Computed values

1. Ca2MgAu3Zn4 [P-4m2]: DFT (r2SCAN) mean Bader charge (Ca) 1.43 e, mean Bader charge (Mg) 1.49 e, mean Bader charge (Au) -1.35 e, mean Bader charge (Zn) -0.08 e